| crystal | symmetry | system | theory | remark | result |
|---|---|---|---|---|---|
| triclinic In5AlP4Sb2 | P1 | As_P center (site 2 of 4), 1 out of 8 | DFT-r2SCAN | - | lattice parameter a 4.295 Å; lattice parameter b 7.430 Å; unit-cell edge length c 11.36 Å; mean distance between the dopant and its 4 nearest neighbours 2.617 Å; relative change in mean atomic volume 0.851 % |
| Sr3ScIn12 | P4/mmm | Cd substituting for In (site 3 of 5), 1 in 24 | DFT-PBEsol | - | substitution energy E_sub 0.16 eV |
| CsNaPH | P3m1 | (11-20) surface, 10.2 Å film | optB86b-vdW | - | conduction band minimum below the vacuum level 2.25 eV |
| orthorhombic GaAlIn4P3Sb3 | Pmm2 | - | DFT-PBEsol | - | hardness (Vickers, empirical estimate) 4.356 GPa; polycrystalline P-wave velocity 4.329 km/s; polycrystalline shear wave velocity 2.386 km/s; elastic-constant Debye temperature TD 261.7 K |
| Mg14YSn | Amm2 | - | TM | - | density of states N(E) averaged over approximately EF ± 0.4 eV 0.454 states/eV per atom |
| hexagonal Mg2Cu3Ge | P63/mmc | Cd_Mg center, 1 out of 12 | DFT-r2SCAN | - | density of states N(E) averaged over approximately EF ± 0.4 eV 0.200 states/eV per atom |
| trigonal RbMgCrBr6 | P312 | - | DFT-r2SCAN | - | net spin moment 0.33 μ_B/atom |
| monoclinic Hf3PTe3 | P21/m | V_Te (q = 0) center (3-fold site), calculated in a cell of 28 atoms | DFT-PBEsol | - | density of states N(E) averaged over approximately EF ± 0.4 eV 0.432 states/eV per atom |
| CoAgCu6 | P4/mmm | Ni substituting for Co, 1 in 4 | optPBE-vdW | - | density of states N(E) averaged over approximately EF ± 0.4 eV 0.580 states/eV per atom; spin polarization ratio near the Fermi energy -44.16 %; net spin magnetic moment per cell 3.071 Bohr magnetons; largest single-site spin moment (m_max) 1.196 Bohr magnetons |
| orthorhombic SrPdGa4 | Cmcm | - | DFT-HSE06 | - | calculated bandgap energy 0.00 eV |
| hexagonal SiBi3O7 | P63 | V_Si (q = 0) center, calculated in a cell of 44 atoms | HISS | - | density of states N(E) averaged over approximately EF ± 0.4 eV 0.000 states/eV per atom |
| tetragonal TaAu2Cu | P4/mmm | (110) face, 4.1 Å slab | DFT-HSE06 | - | calculated bandgap energy 0.00 eV |
| tetragonal YRhPO | P4/nmm | (100) face, 5.9 Å slab | MS-B86bl | - | density of states N(E) averaged over approximately EF ± 0.2 eV 0.479 states/eV per atom |
| tetragonal LaRuAsO | P4/nmm | (100) face, 6.1 Å slab | DFT-r2SCAN | - | calculated bandgap energy 0.00 eV |
| tetragonal LiSrBi | P4/nmm | - | DFT-PBEsol | - | harmonic mean of the directional hole effective masses 0.151 m_e; shear modulus (VRH average) 22.46 GPa; aggregate Young's modulus Y (VRH) 54.61 GPa; elastic constant C11 69.51 GPa; elastic constant C12 12.30 GPa |
| monoclinic HfSbSe4 | C2/m | - | DFT-r2SCAN | doubtful: it includes the strain energy of another functional's geometry | heat of formation -0.84 eV per atom |
| ZrNi2Si2 | I4/mmm | - | vdW-DF-cx | - | density of states N(E) averaged over approximately EF ± 0.4 eV 0.609 states/eV per atom |
| monoclinic Ca3EuGe2As4 | Cm | - | MACE-MPA-0 (machine-learned potential) | - | compression modulus 46 GPa |
| monoclinic Rb2TlInO4 | P2/m | V_In (q = 0) center, 32-atom supercell, referenced to the pure elements | DFT-r2SCAN | - | defect formation enthalpy ΔHf 8.97 eV |
| tetragonal Mg2HgZn2Se5 | I-4m2 | As_Se center (next to 4 Mg), 1 out of 25 | PBE0 | - | net spin magnetic moment per cell 1 Bohr magnetons; largest single-site spin moment (m_max) 0.319 Bohr magnetons |
| δ-TiCu | P4/mmm | - | DFT-r2SCAN | - | density of states N(E) averaged over approximately EF ± 0.4 eV 1.170 states/eV per atom; elastic constant C11 110.7 GPa; elastic constant C12 148.9 GPa; elastic constant C13 133.8 GPa; elastic constant C33 184.3 GPa; elastic constant C44 82.76 GPa |
| monoclinic SrFeN2 | P21/c | - | DFT (LDA) | - | density of states N(E) averaged over approximately EF ± 0.4 eV 0.587 states/eV per atom |
| tetragonal Ti3Pd5 | P4/mmm | - | DFT-r2SCAN | - | density of states N(E) averaged over approximately EF ± 0.4 eV 0.695 states/eV per atom |
| SrNi2Si | Pmmn | - | r2SCAN+rVV10 | - | calculated bandgap energy 0.00 eV |